gas-phase negative ion formation via e⁻ + HfOF → HfO⁻ + F
functional: r2SCAN-D4//ωB97X-D3(BJ)
remark: not checked against measurements
thermodynamic threshold energy at 0 K: 5.34 eV

the gas-phase dissociative ionization e⁻ + ZnBrI → ZnI⁺ + Br + 2 e⁻
functional: PBE0-D3(BJ)//ωB97X-D3(BJ)
remark: not checked against measurements
thermodynamic threshold energy at 0 K: 12.09 eV

gas-phase dissociative electron attachment e⁻ + GaMe3 → GaMe2 + CH3⁻
functional: B2GP-PLYP-D3(BJ)//ωB97X-D3(BJ)
remark: not checked against measurements
thermodynamic threshold energy at 0 K: 3.22 eV

gas-phase ion-pair formation e⁻ + GaMe3 → GaMe2⁺ + CH3⁻ + e⁻
functional: CCSD(T)//ωB97X-D3(BJ)
remark: not checked against measurements
thermodynamic threshold energy at 0 K: 9.17 eV

gas-phase ion-pair formation e⁻ + CF3C≡CH → CF2CCH⁺ + F⁻ + e⁻, parent molecule: 3,3,3-trifluoropropyne
functional: CCSD(T)//ωB97X-D3(BJ)
remark: not checked against measurements
thermodynamic threshold energy at 0 K: 9.87 eV

gas-phase dissociative electron attachment e⁻ + InMe2(SMe) → InMe(SMe) + CH3⁻
functional: ωB97M-V//ωB97X-D3(BJ)
remark: not checked against measurements
thermodynamic threshold energy at 0 K: 2.65 eV

the gas-phase dissociative electron attachment e⁻ + BHMe2 → BHMe⁻ + CH3
functional: ωB97M-V//ωB97X-D3(BJ)
remark: not checked against measurements
thermodynamic threshold energy at 0 K: 4.48 eV

gas-phase ion-pair formation e⁻ + GeCl3(OPh) → GeCl3⁻ + OPh⁺ + e⁻
functional: B2GP-PLYP-D3(BJ)//ωB97X-D3(BJ)
remark: not checked against measurements
thermodynamic threshold energy at 0 K: 7.70 eV

the gas-phase ion-pair formation e⁻ + SiCl2(OMe) → SiCl(OMe)⁺ + Cl⁻ + e⁻
functional: B2GP-PLYP-D3(BJ)//ωB97X-D3(BJ)
remark: not checked against measurements
thermodynamic threshold energy at 0 K: 8.19 eV

the gas-phase dissociative electron attachment e⁻ + AlCl2(SMe) → AlCl(SMe)⁻ + Cl
functional: ωB97M-V//ωB97X-D3(BJ)
remark: not checked against measurements
thermodynamic threshold energy at 0 K: 2.90 eV

SnH3⁻ formation through loss of neutral CF3 in DEA to gaseous SnH3(CF3)
functional: B2GP-PLYP-D3(BJ)//ωB97X-D3(BJ)
remark: not checked against measurements
thermodynamic threshold energy at 0 K: 0.99 eV

gas-phase EI fragmentation pathway SnCl(NH2)2 + e⁻ → Sn(NH2)2 + Cl⁺ + 2e⁻
functional: B2GP-PLYP-D3(BJ)//ωB97X-D3(BJ)
remark: not checked against measurements
thermodynamic threshold energy at 0 K: 14.87 eV

H⁻ formation from gaseous GaH2(OH) by electron-induced ion-pair dissociation, leaving GaH(OH)⁺
functional: r2SCAN-D4//ωB97X-D3(BJ)
remark: not checked against measurements
thermodynamic threshold energy at 0 K: 9.96 eV

the gas-phase dissociative ionization e⁻ + BMe2(OtBu) → BMe2⁺ + OtBu + 2 e⁻
functional: r2SCAN-D4//ωB97X-D3(BJ)
remark: not checked against measurements
thermodynamic threshold energy at 0 K: 11.52 eV

gas-phase ion-pair formation e⁻ + GeMe(CF3) → Ge(CF3)⁺ (rearranged) + CH3⁻ + e⁻
functional: ωB97M-V//ωB97X-D3(BJ)
remark: not checked against measurements
thermodynamic threshold energy at 0 K: 9.96 eV

gas-phase ion-pair formation e⁻ + NEt → H2CN⁺ (rearranged) + CH3⁻ + e⁻, parent molecule: ethylnitrene
functional: PBE0-D3(BJ)//ωB97X-D3(BJ)
remark: not checked against measurements
thermodynamic threshold energy at 0 K: 8.75 eV

the gas-phase dissociative electron attachment e⁻ + Mo(NtBu)2Br2 → Mo(NtBu)Br2⁻ + NtBu
functional: r2SCAN-D4//ωB97X-D3(BJ)
remark: not checked against measurements; the double hybrid and the other functionals disagree; a ground state's spin is unsure
thermodynamic threshold energy at 0 K: 2.93 eV

SnCl3⁻ formation through loss of neutral OH in DEA to gaseous SnCl3(OH)
functional: PBE0-D3(BJ)//ωB97X-D3(BJ)
remark: not checked against measurements
thermodynamic threshold energy at 0 K: -0.55 eV

the gas-phase dissociative electron attachment e⁻ + SiOFBr → SiFBr + O⁻
functional: ωB97M-V//ωB97X-D3(BJ)
remark: not checked against measurements
thermodynamic threshold energy at 0 K: 3.81 eV

the gas-phase ion-pair formation e⁻ + Ga(C5Me5)Me2 → Ga(C5Me5)Me⁺ + CH3⁻ + e⁻
functional: PBE0-D3(BJ)//ωB97X-D3(BJ)
remark: not checked against measurements
thermodynamic threshold energy at 0 K: 7.84 eV

gas-phase ion-pair formation e⁻ + Cu(acac)(NH3) → Cu(acac)⁻ + NH3⁺ + e⁻, acac: acetylacetonato
functional: ωB97M-V//ωB97X-D3(BJ)
remark: not checked against measurements
thermodynamic threshold energy at 0 K: 10.98 eV

gas-phase dissociative ionization e⁻ + AlMe2(acac) → AlMe(acac) + CH3⁺ + 2 e⁻, acac: acetylacetonato
functional: PBE0-D3(BJ)//ωB97X-D3(BJ)
remark: not checked against measurements
thermodynamic threshold energy at 0 K: 13.60 eV

gas-phase EI fragmentation pathway GeH(NH2) + e⁻ → Ge(NH2) + H⁺ + 2e⁻
functional: CCSD(T)//ωB97X-D3(BJ)
remark: not checked against measurements
thermodynamic threshold energy at 0 K: 16.55 eV

gas-phase ion-pair formation e⁻ + OSiMe3 → SiMe3⁺ + O⁻ + e⁻, parent molecule: trimethylsiloxyl radical
functional: B2GP-PLYP-D3(BJ)//ωB97X-D3(BJ)
remark: not checked against measurements
thermodynamic threshold energy at 0 K: 9.64 eV